First-principles data

Compound & Symmetry & System & Method & Remark & Result \\
\hline
Sc$_{8}$Y & I4/mmm, No. 139 & (110) surface, film thickness 13.8 Å & HSE06 hybrid DFT & doubtful: it includes the strain energy of another functional's geometry & surface energy σ 1.20 J/m^2 \\
AlGa$_{3}$SeTe$_{5}$ & Cm, No. 8 & (010) surface, film thickness 8.3 Å & r2SCAN meta-GGA & - & valence band maximum below the vacuum level 5.58 eV \\
AgCu9 & Pmmm & - & TM & - & average DOS within approximately ±0.4 eV of the Fermi level 0.297 states/eV per atom \\
perovskite TiYO$_{3}$ & Pnma, No. 62 & Ge substituting for O (Ge$_{O}$) (4-fold site), 1 out of 24 & r2SCAN meta-GGA & - & a-axis length 5.450 Å; lattice parameter b 8.256 Å; c-axis lattice parameter 5.382 Å; average of the 4 shortest interatomic distances from the doping site 2.561 Å; relative variation of the volume per atom 5.266 % \\
TiHfSi & P-62m, No. 189 & (10-10) surface, film thickness 6.0 Å & rev-vdW-DF2 & doubtful: it includes the strain energy of another functional's geometry & surface energy σ 2.68 J/m^2 \\
Ge$_{3}$C$_{2}$ & Imm2, No. 44 & (110) surface, film thickness 8.1 Å & DFT-LDA & doubtful: it includes the strain energy of another functional's geometry & surface energy σ 2.09 J/m^2 \\
D019 Co$_{3}$Mo & - & Al substituting for Mo (Al$_{Mo}$), 1 out of 6 & r2SCAN meta-GGA & - & a-axis length 5.050 Å; c-axis lattice parameter 4.061 Å; average of the 12 shortest interatomic distances from the doping site 2.527 Å; relative variation of the volume per atom -1.156 % \\
HgCd$_{4}$O$_{5}$ & C2/m, No. 12 & - & MACE-MPA-0 (machine-learned potential) & - & enthalpy of formation -0.97 eV atom⁻¹ \\
Ni$_{2}$Sc$_{2}$Si & C2/c, No. 15 & (010) surface, film thickness 10.0 Å & r2SCAN meta-GGA & - & surface energy σ 1.78 J/m^2 \\
CdHgZn2S4 & I-4 & neutral Hg vacancy, 32-atom cell & r2SCAN meta-GGA & doubtful: the moment doesn't fit the electron count, so bands are partly filled on this k-mesh & total spin magnetic moment of the cell 1.546 μ_B; largest atomic spin magnetic moment 0.224 μ_B \\
Ti3Ni2Si4 & C2/m & (001) surface, 13.6 Å film & r2SCAN meta-GGA & - & calculated E$_{gap}$ 0.00 eV \\
C49-TiSi$_{2}$ & - & neutral vacancy on the Ti sublattice (V$_{Ti}$), 30-atom simulation cell & AM05 & - & average DOS within approximately ±0.4 eV of the Fermi level 0.287 states/eV per atom \\
In$_{5}$ZnLa$_{6}$ & Cmmm, No. 65 & (010) surface, film thickness 16.4 Å & SOGGA & doubtful: the cells may differ in a second way, such as a distortion that only some of them made, so their differences needn't come from the stated change & work function Φ 3.01 eV \\
In$_{3}$Ni$_{3}$Mg$_{2}$ & P6$_{3}$/mcm, No. 193 & Ge substituting for In (Ge$_{In}$), 1 out of 12 & mBEEF & - & average DOS within approximately ±0.4 eV of the Fermi level 0.361 states/eV per atom \\
Mo$_{2}$Ta$_{5}$ & I4/mmm, No. 139 & (100) surface, film thickness 6.4 Å & r2SCAN meta-GGA & - & average nearest-neighbor distance 2.671 Å; height difference between the highest and lowest nuclei in the film 4.881 Å; shortest interatomic distance d$_{min}$ 2.586 Å \\
NpB12 & Fm-3m & (001) surface, 3.7 Å film & PBEsol+SOC & - & average DOS within approximately ±0.2 eV of the Fermi level 0.678 states/eV per atom; largest atomic spin magnetic moment 2.690 μ_B; maximum on-site orbital magnetic moment (absolute value) 2.028 μ_B \\
ZnPdRhMg & F-43m, No. 216 & (110) surface, film thickness 6.4 Å & HSE06 hybrid DFT & doubtful & work function Φ 4.35 eV \\
Pb6SSeTe4 & P1 & Al substituting for Pb (next to 2 S and 4 Te), 1 in 18 & DFT (PBEsol) & doubtful & ΔE$_{sub}$ 0.07 eV \\
BaS$_{3}$ & Aea2, No. 41 & (100) surface, film thickness 13.7 Å & DFT-LDA & doubtful: it includes the strain energy of another functional's geometry & surface energy σ 0.35 J/m^2 \\
Zr2Ta2WC5 & C2/m & (100) surface, 4.6 Å film & r2SCAN+SOC & - & average DOS within approximately ±0.2 eV of the Fermi level 0.493 states/eV per atom \\
Heusler Co2MnGa & Fm-3m & Pd substituting for Mn, 1 in 8 & r2SCAN meta-GGA & - & ΔE$_{sub}$ 0.97 eV \\
HP-SnPdLa & - & (10-10) surface, film thickness 13.1 Å & r2SCAN meta-GGA & - & work function Φ 2.69 eV \\
In3Ga5Se4S4 & Pm & sheet, 1 layer & HISS & - & calculated E$_{gap}$ 2.98 eV \\
AlCuAg$_{2}$Sc$_{4}$ & R-3m, No. 166 & neutral Ag-on-Sc antisite defect (Ag$_{Sc}$) (8-fold site), 32-atom supercell, referenced to the pure elements & HSE06 hybrid DFT & doubtful: it includes the strain energy of another functional's geometry & formation enthalpy 0.91 eV \\